Calculated properties

When orthorhombic ZnCd2K3Sb3 (space group Cmcm) is calculated with r²SCAN+rVV10, the net magnetic moment is 0.00 μB/atom.